Computed values

At the PET-OMat-S (machine-learned potential) level, orthorhombic B2CoFe2Ni(110) (space group Fmm2, no. 42) (thickness t = 3.6 Å) shows a surface energy of 2.41 J m-2.
At the MEAM (force field) level, face-centered cubic Co(001) (thickness t = 5.3 Å) shows a surface energy of 2.15 J m-2. As measured, Co (Fm-3m) has a mean surface energy of 2.282 J/m² (high temperature, near melting point).
According to GGA-PBE, the (101) surface of C16 Zr2Ni (space group I4/mcm) (10.2 Å film) has a surface energy of 1.75 J m-2.
At the GGA-PBEsol level, orthorhombic ClCsO3(100) (space group Pmn2_1, no. 31) (thickness t = 9.8 Å) (remark: doubtful: it includes the strain energy of another functional's geometry) shows a surface energy of 0.14 J m-2.
According to DFT-LDA, rhombohedral ordered Mg0.5Zn0.5Te(11-20) (space group R3m, no. 160) (thickness t = 8.8 Å) (remark: doubtful: it includes the strain energy of another functional's geometry) has a surface energy of 0.39 J m-2.
According to PET-OMat-S (machine-learned potential), cubic Al2CoRu(110) (space group Fm-3m, no. 225) (thickness t = 4.1 Å) has a surface energy of 2.16 J m-2.
At the r2SCAN meta-GGA level, the (010) surface of CrPd3Co2O6 (space group C2/m) (12.8 Å film) (remark: doubtful: it includes the strain energy of another functional's geometry) shows a surface energy of 1.54 J m-2.
According to PBEsol+D3, trigonal AuCuSn2(11-20) (space group P-3m1, no. 164) (thickness t = 6.3 Å) (remark: doubtful: it includes the strain energy of another functional's geometry) has a surface energy of 1.36 J m-2.
According to GGA-PBE, monoclinic CoGeNiSi(001) (space group P2_1/m, no. 11) (thickness t = 5.8 Å) (remark: doubtful: it includes the strain energy of another functional's geometry) has a surface energy of 1.63 J m-2.
According to GGA-PBEsol, rhombohedral GaInO3(11-20) (space group R3c, no. 161) (thickness t = 5.3 Å) has a surface energy of 1.23 J m-2.
At the r2SCAN meta-GGA level, orthorhombic S3SnSr(010) (space group Pnma, no. 62) (thickness t = 3.9 Å) shows a surface energy of 0.24 J m-2.
According to r2SCAN meta-GGA, α-Zr(10-11) (thickness t = 4.9 Å) (remark: doubtful: it includes the strain energy of another functional's geometry) has a surface energy of 1.55 J m-2. As measured, Zr (α (hcp), P63/mmc) has a mean surface energy of 1.9 J/m².
According to SevenNet-l3i5+D3(BJ) (machine-learned potential), the (001) surface of LiAlO2 (space group P41212) (6.3 Å film) has a surface energy of 1.92 J m-2.
According to SevenNet-0 (machine-learned potential), tetragonal O4SnTi(100) (space group I-4m2, no. 119) (thickness t = 3.8 Å) has a surface energy of 0.54 J m-2.
At the r2SCAN meta-GGA level, the (101) surface of CuO (space group P42/mmc) (5.0 Å film) (remark: doubtful: it includes the strain energy of another functional's geometry) shows a surface energy of 0.66 J m-2.
At the MEAM (force field) level, monoclinic CoCu(001) (space group P2/m, no. 10) (thickness t = 18.2 Å) shows a surface energy of 1.41 J m-2.
At the DFT-LDA level, orthorhombic TaW(010) (space group Cmmm, no. 65) (thickness t = 13.9 Å) (remark: doubtful: it includes the strain energy of another functional's geometry) shows a surface energy of 3.09 J m-2.
At the GGA-PBE level, orthorhombic Na2O3Te(100) (space group Pma2, no. 28) (thickness t = 15.9 Å) shows a surface energy of 0.33 J m-2.
According to GGA-PBE, trigonal Al2GaInN4(11-20) (space group P3m1, no. 156) (thickness t = 8.1 Å) (remark: doubtful: it includes the strain energy of another functional's geometry) has a surface energy of 1.51 J m-2.
At the rVV10 level, orthorhombic ordered W0.5Mo0.5(100) (space group Cmmm, no. 65) (thickness t = 6.3 Å) (remark: doubtful: it includes the strain energy of another functional's geometry) shows a surface energy of 3.86 J m-2.
According to rev-vdW-DF2, Nb(111) (thickness t = 5.7 Å) (remark: doubtful: it includes the strain energy of another functional's geometry) has a surface energy of 2.65 J m-2. Experimentally, Nb (Im-3m) has a mean surface energy of 2.1 J/m² (high temperature, near melting point).
At the WC level, MnP-type PdSi(100) (space group Pnma, no. 62) (thickness t = 5.5 Å) (remark: doubtful: it includes the strain energy of another functional's geometry) shows a surface energy of 1.85 J m-2.
At the SevenNet-l3i5 (machine-learned potential) level, the (110) surface of PdIn (space group Pm-3m) (13.8 Å film) shows a surface energy of 0.52 J m-2.
At the GGA-PBEsol level, monoclinic CaO6V2(110) (space group C2/m, no. 12) (thickness t = 10.3 Å) shows a surface energy of 0.52 J m-2.